Task: estimate the DFT (PBEsol) result for a single Cu adatom on Ru(0001) with Ag in a quarter of its top layer (remark: the added element's arrangement is assumed).
Answer: distance to the nearest Ru atom (at its lowest site) 2.49 Å, height above the clean surface's outermost atom (at its lowest site) 1.53 Å, Bader charge (at its lowest site) 0.07 e and magnitude of its Hirshfeld spin moment (at its lowest site) 0.00 μB